Computed values

At the r2SCAN+rVV10 level, the (100) surface of SnGe2Si (I-42d) shows a surface energy of 1.13 J/m2.
According to r2SCAN, an Al1 Cu2 In1 S2 Se2(001) slab (C2, monoclinic) has a surface energy of 0.61 J/m2.
According to r2SCAN, the (010) surface of Cu2ZnSiSe2S2 (Pmn21) has a surface energy of 0.21 J/m2.
At the r2SCAN+rVV10 level, the (11-20) surface of HgCdSeS (R3m) shows a surface energy of 0.41 J/m2.
At the r2SCAN level, the (001) surface of post-perovskite MgGeO3 (Cmcm) shows a surface energy of 1.10 J/m2.
At the r2SCAN level, the (21-31) facet of palladium phosphide (Pd₁₅P₂) (R-3, rhombohedral) shows a surface energy of 1.54 J/m2.
At the r2SCAN level, the (0001) facet of iridium aluminum germanide (Ir₂AlGe₂) (P-3m1, trigonal) shows a surface energy of 0.97 J/m2.
At the r2SCAN+rVV10 level, a Se1 Te2 Zn3(101) slab (Cc, monoclinic) shows a surface energy of 0.46 J/m2.